the aqueous cleavage of the Si-O bond of Si(CH3)2F-OSiH3 (a cluster model of a low-k organosilicate) by acid hydrolysis with H3O⁺, 3 further explicit waters, etchant at 1 mol/L, associative path / ωB97M-V/SMD//B3LYP-D4 (remark: this method missed its lab check; a structure keeps a stray imaginary mode; probably too high, as the hydronium must stay beside the bond) / free energy of the adduct intermediate relative to the isolated reactants at 25 °C: 80.0 kJ/mol / relative free energy of TS2 at 25 °C (Si-O cleavage, separated reactants taken as zero): 80.6 kJ/mol
aqueous Si-O scission with HCl as the etching species (Si(OH)<sub>3</sub>-OSiH<sub>3</sub> cluster for SiO<sub>2</sub>), 1 M pre-complexed etchant, +3 explicit H2O, associative route / ωB97M-V/C-PCM//B3LYP-D4 (remark: this method missed its lab check; a structure keeps a stray imaginary mode) / free energy of the adduct intermediate relative to the isolated reactants at 25 °C: 75.2 kJ/mol
aqueous SiH(SiH<sub>3</sub>)(OH)-SiH<sub>3</sub> + H<sub>3</sub>O⁺ reaction (acid hydrolysis of the Si–Si bond in a cluster model of silicon), 3 extra explicit H2O, [etchant] = 1 M, associative pathway / LC-ωPBE-D3(BJ)/SMD//B3LYP-D4 (remark: this method missed its lab check; a structure keeps a stray imaginary mode; probably too high, as the hydronium must stay beside the bond) / free energy of the adduct intermediate relative to the isolated reactants at 25 °C: 44.1 kJ/mol